Simulation summary

formula; system; theory; remark; result
C vacancy near the interface of SiO2 on 4H-SiC(11-20); 4-fold Si-coordinated site in 4H-SiC, 3.8 Å away from interface 1; DFT-HSE06; "one site in one model; this method missed its lab check"; "effective correlation energy U_eff at charge state +1 0.15 eV; effective correlation energy U_eff at charge state 0 1.17 eV; effective correlation energy U_eff at charge state -1 0.00 eV"
O at an interstitial site in amorphous InGaZnO₄ formed by cooling at 3 K/ps; peroxide site, bond lengths at q = 0: O(1)–Ga 1.98 Å, O(1)–In 2.13 Å, O(2)–Zn 2.01 Å, O(2)–In 2.23 Å; DFT-HSE06; "a learned potential made the glass; not checked against measurements, and a related check on crystals missed; a single hole may be bound too weakly; one site in one model"; effective Hubbard correlation energy U of the defect -0.26 eV
N on O's site in amorphous In-Ga-Zn oxide (In:Ga:Zn = 4:1:1); at an O site originally bonded to Ga at 1.98 Å, In at 2.11 Å, In at 2.23 Å, In at 2.43 Å; DFT-HSE06; "a learned potential made the glass; not checked against measurements, and a related check on crystals missed; a single hole may be bound too weakly; one site in one model"; effective Hubbard correlation energy U of the defect -0.15 eV